When monoclinic C6H14O5 (C2) is calculated with r2SCAN+D3(BJ) (remark: without LO-TO splitting), the ω_max(Γ) is 3407 cm⁻¹. When trigonal Al1 Na1 Se2 (P-3m1) is calculated with r2SCAN meta-GGA (remark: without LO-TO splitting), the ω_max(Γ) is 385 cm⁻¹. We ran r2SCAN+D3(BJ) on triclinic C5H5NSe3 (P-1) (in the unit cell of C5H5NTe3) (remark: without LO-TO splitting) and found that its ω_max(Γ) is 3177 cm⁻¹. We ran SevenNet-l3i5 (machine-learned potential) on rhombohedral Co4 Cu1 Ga2 Ni1 (R-3m) (remark: without LO-TO splitting) and found that its ω_max(Γ) is 276 cm⁻¹.